Task: estimate the r²SCAN+rVV10 shifted to the HSE06 gap result for LiCmPo2 (R-3m).
Answer: long-wavelength limit of the optical refractive index n_∞ 3.08, clamped-ion dielectric permittivity ε(∞) 9.49, optical constant n at 589 nm 3.84, optical anisotropy Δn in the long-wavelength limit 0.205, birefringence at a wavelength of 589 nm 0.496 and energy at which direct absorption first reaches 1 per micrometre 1.66 eV